First-principles data

compound; space group; case; functional; remark; result
orthorhombic dilead oxide carbonate; P2₁2₁2₁; electron transport; HSE06 + SOC; -; "thermopower S with 1e+18 carriers/cm³ at 300 K -587 μV/K; thermopower S with 1e+19 carriers/cm³ at 300 K -390 μV/K; thermopower S with 1e+20 carriers/cm³ at 300 K -208 μV/K; thermopower S with 1e+21 carriers/cm³ at 300 K -78 μV/K"
monoclinic Ba₂GeP₂; P2₁/c; p-type transport; HSE06 + SOC; -; "thermopower S with 1e+18 carriers/cm³ at 300 K 539 μV/K; thermopower S with 1e+19 carriers/cm³ at 300 K 345 μV/K; thermopower S with 1e+20 carriers/cm³ at 300 K 173 μV/K; thermopower S with 1e+21 carriers/cm³ at 300 K 65 μV/K"
ilmenite-type magnesium metagermanate; -; p-type transport; HSE06 + SOC; -; "thermopower S with 1e+18 carriers/cm³ at 300 K 754 μV/K; thermopower S with 1e+19 carriers/cm³ at 300 K 555 μV/K; thermopower S with 1e+20 carriers/cm³ at 300 K 358 μV/K; thermopower S with 1e+21 carriers/cm³ at 300 K 171 μV/K"
rhombohedral silver(I) orthoborate; R3̄c; p-type transport; HSE06 + SOC; -; "thermopower S with 1e+18 carriers/cm³ at 300 K 723 μV/K; thermopower S with 1e+19 carriers/cm³ at 300 K 524 μV/K; thermopower S with 1e+20 carriers/cm³ at 300 K 325 μV/K; thermopower S with 1e+21 carriers/cm³ at 300 K 123 μV/K"
orthorhombic CuYSrSe₃; Cmcm; p-type transport; r2SCAN + SOC; -; "thermopower S with 1e+18 carriers/cm³ at 300 K 477 μV/K; thermopower S with 1e+19 carriers/cm³ at 300 K 286 μV/K; thermopower S with 1e+20 carriers/cm³ at 300 K 139 μV/K; thermopower S with 1e+21 carriers/cm³ at 300 K 49 μV/K"
LiTaO3; Cmcm; holes; HSE06 + SOC; -; "thermopower S with 1e+18 carriers/cm³ at 300 K 664 μV/K; thermopower S with 1e+19 carriers/cm³ at 300 K 466 μV/K; thermopower S with 1e+20 carriers/cm³ at 300 K 271 μV/K; thermopower S with 1e+21 carriers/cm³ at 300 K 104 μV/K"
tetragonal AlNi₂Zr₂Sb; I4̄2d; p-type transport; HSE06 + SOC; -; "thermopower S with 1e+18 carriers/cm³ at 300 K 665 μV/K; thermopower S with 1e+19 carriers/cm³ at 300 K 468 μV/K; thermopower S with 1e+20 carriers/cm³ at 300 K 284 μV/K; thermopower S with 1e+21 carriers/cm³ at 300 K 133 μV/K"
tetragonal GaInCu₂Te₄; I4̄2m; electron transport; HSE06 + SOC; -; "thermopower S with 1e+18 carriers/cm³ at 300 K -353 μV/K; thermopower S with 1e+19 carriers/cm³ at 300 K -168 μV/K; thermopower S with 1e+20 carriers/cm³ at 300 K -50 μV/K"
MgMoO4; Cmcm; electrons; HSE06 + SOC; The electrons are so heavy that they may hop rather than move in bands, which the calculation assumes; "thermopower S with 1e+18 carriers/cm³ at 300 K -821 μV/K; thermopower S with 1e+19 carriers/cm³ at 300 K -623 μV/K; thermopower S with 1e+20 carriers/cm³ at 300 K -425 μV/K; thermopower S with 1e+21 carriers/cm³ at 300 K -232 μV/K"
hexagonal AgSrAs; P6₃/mmc; p-type transport; HSE06 + SOC; -; "thermopower S with 1e+18 carriers/cm³ at 300 K 253 μV/K; thermopower S with 1e+19 carriers/cm³ at 300 K 128 μV/K; thermopower S with 1e+20 carriers/cm³ at 300 K 56 μV/K"
tetragonal ZrIn₂Br₆; P4/mnc; p-type transport; HSE06 + SOC; -; "thermopower S with 1e+18 carriers/cm³ at 300 K 586 μV/K; thermopower S with 1e+19 carriers/cm³ at 300 K 389 μV/K; thermopower S with 1e+20 carriers/cm³ at 300 K 199 μV/K; thermopower S with 1e+21 carriers/cm³ at 300 K 50 μV/K"
rhombohedral WTaAgO₆; R3; electron transport; r2SCAN + SOC; -; "thermopower S with 1e+18 carriers/cm³ at 300 K -603 μV/K; thermopower S with 1e+19 carriers/cm³ at 300 K -407 μV/K; thermopower S with 1e+20 carriers/cm³ at 300 K -230 μV/K; thermopower S with 1e+21 carriers/cm³ at 300 K -105 μV/K"